We ran r2SCAN on double perovskite PtZnLa2O6 and found that its crystallographic density Dx is 8.34 g/cc, its ΔE vs. competing phases is -35 meV per atom and its cohesive energy (E_coh) is 5.66 eV atom⁻¹.

We ran r2SCAN on V3In12CuO28 (P1) and found that its V/N is 11.8 Å^3/atom.

When GaNa2BO4 (I-4) (nonmagnetic calculation) is calculated with r2SCAN, the V/N is 10.6 Å^3/atom.

We ran r2SCAN on NbSc7B24O48 (P1) and found that its V/N is 11.3 Å^3/atom.

We ran r2SCAN+rVV10 on thio-LISICON Li4GeS4 and found that its total magnetic moment per atom is 0.00 μB/atom.

When a neutral gallium vacancy (VGa) in Ga2Sr3P4 (C2/c) is calculated with r2SCAN, the change in total cell magnetization due to one vacancy is 1 μB.

As measured, CuGaS2 (I-42d) has a band gap of 2.43 eV (chalcopyrite, 300 K), a band gap of 2.43 eV (chalcopyrite, direct) and a density of 4.35 g/cm³ (chalcopyrite). When chalcopyrite copper gallium sulfide (I-42d) is calculated with HSE06+D3, the theoretical smallest valence-to-conduction band separation at the same k-point is 2.34 eV, the theoretical SOC-corrected band gap is 2.33 eV, the crystallographic density Dx is 4.50 g/cc and the ΔE vs. competing phases is -100 meV per atom.

When a (1 1 0)-oriented surface of Co4TiZr (F-43m) is calculated with r2SCAN, the surface energy σ is 2.50 J m-2.

When Hf15CaSi16 (Cm) is calculated with PBEsol, the crystallographic density Dx is 9.72 g/cc, the ΔE vs. competing phases is 33 meV per atom and the total DOS at the Fermi energy is 0.30 per eV per atom.

When TaSbO4 (Pnna) is calculated with the study of doping limits (r2SCAN, against HSE06's band edges), the n-type doping limit below the conduction band minimum is 1.43 eV.

When In3AlP4 (P-43m) is calculated with r2SCAN, the ion-clamped dielectric constant (r²SCAN) is 8.86.

When Ag24OS7F8 (R3) is calculated with r2SCAN, the effective electron mass mn* in the direction of lowest mass is 0.38 m₀, the largest principal value of the conduction-band effective mass tensor is 0.40 m₀, the energy separation to the next conduction band at the CBM is 1.19 eV, the smallest splitting between the lowest and next conduction bands near the conduction band minimum is 1.08 eV, the splitting between the spin-up and spin-down conduction band minima is 0.00 eV and the smallest principal effective mass of holes is 1.88 m₀.

When Zn2SiO5 (Imm2) is calculated with DD-RSH-CAM with spin-orbit coupling, the theoretical E_gap is 7.25 eV.

When τ-Co21Mo2B6 is calculated with r2SCAN, the largest atomic magnetic moment is 2.12 μB, the saturation magnetization is 1.03 T, the abs((N_↑ − N_↓)/(N_↑ + N_↓)) at EF is 44 % and the energy gain of the FM state over the most stable alternative spin configuration is 20 meV per magnetic atom.

When MgIn2S4 (Fd-3m) is calculated with G0W0@r2SCAN (with r2SCAN's spin-orbit coupling added), the theoretical minimum direct band gap (G0W0+SOC) is 3.10 eV and the theoretical Eg,dir − Eg (G0W0+SOC) is 0.00 eV.

We ran the study of a defect (r2SCAN, against HSE06's band edges) on interstitial iron (Fe_i) in zincblende indium phosphide and found that its defect formation energy at mid-gap under the most favorable growth conditions is 1.92 eV and its interstitial E_f at EF = Eg/2 (elemental chemical potential) is 1.78 eV.

We ran r2SCAN on Lu5Si3 (P63/mcm) and found that its average energy of a set of vacancies is 1.90 eV.

We ran r2SCAN+U+rVV10 on antipovite (Cu5O10P2) and found that its largest atomic magnetic moment is 0.70 μB, its saturation magnetization is 0.00 T and its energy gain of the FM state over the most stable alternative spin configuration is -15 meV per magnetic atom.

When ilmenite-type ZnSnO3 (R-3) is calculated with G0W0@r2SCAN, the theoretical minimum direct gap minus fundamental gap from G0W0, excluding exciton binding is 0.11 eV.

When Ta3Mg5N8 (R-3m) is calculated with r2SCAN, the total magnetic moment per atom is 0.00 μB/atom.

We ran r2SCAN, against HSE06's band edges on a magnesium interstitial (Mg_i) in Ti2MgCaO6 (R3) and found that its donor ionisation energy (EC − ED) is 0.68 eV and its depth of the defect's deepest level from the nearer band edge is 1.17 eV.

When the (001) surface of SrRhSn4 (I4/mcm) is calculated with RPBE, the RPBE Ead(CO) is -0.62 eV, the RPBE Ead(COOH) is -1.59 eV and the DFT-RPBE adsorption energy of CO relative to that of COOH is 0.97 eV.

When a (0 0 1)-oriented surface of scheelite-type praseodymium arsenate is calculated with r2SCAN (remark: 4f levels left out), the ionization potential (semilocal DFT) is 7.52 eV and the electron affinity Eea calculated with a semilocal XC functional is 2.41 eV.

When Zn2CdMgTe4 (I-42m) is calculated with r2SCAN, the E_form of the lowest-energy stoichiometric antisite pair is -0.06 eV.